Task: estimate the ωB97X-D3(BJ) result for gaseous GeH3(SH)⁻ (doublet, anion of: (sulfanyl)germane) (remark: the ion is at best metastable).
Answer: max. Hirshfeld spin on one terminal H atom at the central Ge 0.13 and Hirshfeld spin population on the sulfanyl ligand 0.32